Simulation summary

DFT-LDA run on rhombohedral AgCuNiSn (R-3m), (10-10)-oriented surface, 6.3-Å-thick slab finished: computed electronic band gap = 0.00 eV
DFT (PBEsol) run on triclinic BaSrAl4O8 (P1) finished: E_form = -3.11 eV atom⁻¹
DFT (PBEsol) run on Fe5Rh, (100) thin film, thickness ≈ 13 Å, Ni substituted for the outermost Fe finished: average distance from each atom to its closest neighbor = 2.414 Å, vertical distance between the top and bottom atoms = 11.28 Å, shortest interatomic distance between a substituted site and the remainder of the film = 2.339 Å
r2SCAN meta-GGA run on tetragonal AgIn5S4Se4 (P-42m), neutral In vacancy (next to 4 S), 28-atom supercell finished: mean radial shift ⟨Δr⟩ of the defect's first neighbours (negative if inward) = 0.063 Å, largest atomic shift in the host crystal = 0.132 Å
DFT (PBEsol) run on InAl2AsSb2 (Imm2), (100) surface, 10.8 Å film finished: conduction band minimum below the vacuum level = 4.31 eV
optB86b-vdW run on trigonal Rh7Co2 (P-31m), (10-10)-oriented surface, 7.9-Å-thick slab (remark: not the ground state; doubtful: it includes the strain energy of another functional's geometry) finished: E_surf = 2.72 J m-2
DFT (PBEsol) run on orthorhombic In6NPSb4 (Pmm2), neutral In vacancy (next to 2 N), vs. pure elements, 24 atoms/cell finished: formation energy = 2.04 eV
r2SCAN meta-GGA run on orthorhombic BaAuIn2Si (Fmm2) finished: DOS within ~0.4 eV of E_F = 0.334 states/eV per atom
optB88-vdW run on tetragonal ZrPd2Al5 (I4/mmm), (100)-oriented surface, 4.1-Å-thick slab (remark: doubtful: it includes the strain energy of another functional's geometry) finished: E_surf = 1.72 J m-2
r2SCAN meta-GGA run on orthorhombic Ba3SiCl2 (Immm), (100)-oriented surface, 11.7-Å-thick slab finished: computed electronic band gap = 0.00 eV
HSE06 hybrid DFT run on tetragonal PtNi2 (I41/amd), (001)-oriented surface, 5.5-Å-thick slab finished: E_vac − E_F = 4.76 eV
HSE06 hybrid DFT run on monoclinic Zr3Cu4Al2 (C2/m) (remark: doubtful: it includes the strain energy of another functional's geometry) finished: E_form = -0.27 eV atom⁻¹
PBEsol+DMFT run on FeCo5Au2N2 (I4/mmm) finished: largest paramagnetic-state d-shell local moment at long times = 2.292 μB, largest instantaneous d-shell magnetic moment = 2.610 μB
r2SCAN+rVV10 run on rhombohedral PbSnSSe (R3m), (11-20)-oriented surface, 8.4-Å-thick slab (remark: doubtful: the cells may differ in a second way, such as a distortion that only some of them made, so their differences needn't come from the stated change) finished: E_surf = 0.34 J m-2
PET-OMat-S+D3(BJ) (machine-learned potential) run on monoclinic HgPtCl6 (C2/m) finished: Hill-averaged shear modulus G_H = 7.70 GPa, modulus of elasticity (Hill average) = 20.55 GPa, ν_VRH = 0.334
PBEsol+SOC run on GdVO4 (I41/amd) finished: computed widest DOS gap near the Fermi level E_F = 2.906 eV, computed HOMO-LUMO energy gap ΔE_HL = 2.906 eV
HSE06 hybrid DFT run on hexagonal LaYO3 (lanthanum yttrium oxide) (P-6m2), neutral O vacancy, vs. pure elements, 30 atoms/cell (remark: doubtful: it includes the strain energy of another functional's geometry) finished: formation energy = 6.32 eV
PET-OMat-S+D3(BJ) (machine-learned potential) run on monoclinic MgZn2Cd2HgTe6 (Cm) finished: incompressibility = 41 GPa
HISS+SOC run on Rh2B (Pnnm), (001) surface, 7.9 Å film finished: E_vac − E_F = 5.06 eV
TM run on orthorhombic In5P3S3 (Pmm2) finished: absorption edge at α = 10 μm⁻¹ = 2.488 eV, spectral reflectance at 589 nm = 27.74 %, n(589 nm) = 3.201, optical extinction coefficient at a wavelength of 589 nm = 0.265, n(193 nm) = 1.513, optical extinction coefficient at a wavelength of 193 nm = 2.278
SOGGA run on trigonal Co2Ni3Cu (P-3m1), (0001)-oriented surface, 6.1-Å-thick slab finished: E_vac − E_F = 4.91 eV
HSE06 hybrid DFT run on tetragonal AgCuSb (P4/nmm) (remark: doubtful: it includes the strain energy of another functional's geometry) finished: E_form = 0.00 eV atom⁻¹
DFT (PBEsol) run on orthorhombic Mo3CAs (Cmcm) finished: DOS within ~0.4 eV of E_F = 0.718 states/eV per atom
HSE06 hybrid DFT run on hexagonal BaPdTe (P63/mmc), neutral Pd vacancy, 24-atom supercell finished: computed widest DOS gap near the Fermi level E_F = 0.803 eV, computed HOMO-LUMO energy gap ΔE_HL = 0.803 eV